| formula | space group | case | functional | remark | result |
|---|---|---|---|---|---|
| Na3LiP2O7 | C2221 | electron transport | HSE06 + SOC | - | Seebeck coefficient S at T = 900 K and doping concentration 1e+18 cm⁻³ -551 μV K⁻¹; Seebeck coefficient S at T = 900 K and doping concentration 1e+19 cm⁻³ -354 μV K⁻¹; Seebeck coefficient S at T = 900 K and doping concentration 1e+20 cm⁻³ -170 μV K⁻¹ |
| Rb2HgO2 | I4/mmm | electron transport | HSE06 + SOC | - | Seebeck coefficient S at T = 900 K and doping concentration 1e+18 cm⁻³ -752 μV K⁻¹; Seebeck coefficient S at T = 900 K and doping concentration 1e+19 cm⁻³ -553 μV K⁻¹; Seebeck coefficient S at T = 900 K and doping concentration 1e+20 cm⁻³ -355 μV K⁻¹; Seebeck coefficient S at T = 900 K and doping concentration 1e+21 cm⁻³ -165 μV K⁻¹ |
| Ba2BiNbO6 | R-3 | holes | r2SCAN + SOC | - | Seebeck coefficient S at T = 900 K and doping concentration 1e+18 cm⁻³ 663 μV K⁻¹; Seebeck coefficient S at T = 900 K and doping concentration 1e+19 cm⁻³ 465 μV K⁻¹; Seebeck coefficient S at T = 900 K and doping concentration 1e+20 cm⁻³ 273 μV K⁻¹; Seebeck coefficient S at T = 900 K and doping concentration 1e+21 cm⁻³ 115 μV K⁻¹ |
| KNdPdO3 | C2/m | electrons | r2SCAN + SOC | The undoped crystal's own electrons and holes change the coefficient by 10 μV/K or more up to 10¹⁹ per cm³ at 900 K, and the second set's often at heavier doping and lower temperature too. Those values hang on the gap, and on giving electrons and holes the same relaxation time. r2SCAN usually makes a gap too narrow. In the DFT code and without spin-orbit coupling, HSE06 gives these bands a gap of 2.35 eV | Seebeck coefficient S at T = 900 K and doping concentration 1e+18 cm⁻³ -421 μV K⁻¹; Seebeck coefficient S at T = 900 K and doping concentration 1e+19 cm⁻³ -473 μV K⁻¹; Seebeck coefficient S at T = 900 K and doping concentration 1e+20 cm⁻³ -314 μV K⁻¹; Seebeck coefficient S at T = 900 K and doping concentration 1e+21 cm⁻³ -121 μV K⁻¹ |